Computed values

Sr2BiF2 (I4/mmm) by r²SCAN => calculated energy band gap 0.00 eV
WMo (Cmme), (010) surface, 6.7 Å film by r²SCAN => calculated energy band gap 0.00 eV
Ti4C (R-3m), (10-11) surface, 10.3 Å film by HSE => calculated energy band gap 0.00 eV
TiW2NbO8 (Imm2) by GGA-PBEsol => calculated energy band gap 0.00 eV
Y6AlTe2 (P-62m), (10-10) surface, 7.1 Å film by HSE => calculated energy band gap 0.00 eV
SbAsN2O2 (P1) by HSE => calculated energy band gap 3.10 eV
NiAs-type MgSe (P63/mmc), (10-10) slab, 10.0 Å thick film by HISS+SOC => calculated energy band gap 3.39 eV; vs experiment: bulk MgSe (zinc blende, F-43m): band gap = 4.05 eV (300 K)
AuF2 (Cmce) by HSE06+D3(BJ) => calculated energy band gap 0.00 eV
SrNiO3 (P63mc), (10-10) surface, 18.5 Å film by SOGGA => calculated energy band gap 1.09 eV
Sc2HfZrRh12 (I4/mmm) by SG4 => calculated energy band gap 0.00 eV
ScHfIrPd (F-43m), (110) surface, 6.9 Å film by GGA-PBEsol => calculated energy band gap 0.00 eV
Ru4Ir (R-3m), (10-11) slab, 6.9 Å thick film by GGA-PBEsol => calculated energy band gap 0.00 eV